compound	system	theory	remark	reacting Hf-O distance at the transition state (shorter of two) [Å]	reacting Hf-O distance at the transition state (longer of two) [Å]	reacting C-Hf distance at the transition state (shorter of two) [Å]	reacting C-Hf distance at the transition state (longer of two) [Å]
amorphous HfO2 surface bearing 6.7 OH groups per nm²	reaction [C5H7O2]* + Hf(MeCp)2Me2 → Me* + [C5H7O2]Hf(MeCp)2Me* (Hf(MeCp)2Me2 = dimethylbis(methylcyclopentadienyl)hafnium) at a full inhibitor layer of acetylacetone (enol) (bound by Hacac + OH* → C5H7O2* + H2O; 3.3 per nm²), less one molecule per cell,, 1.19 nm² supercell	r²SCAN+rVV10	an unconfirmed saddle; one patch of a glass that a learned potential made	2.21	4.05	2.52	2.63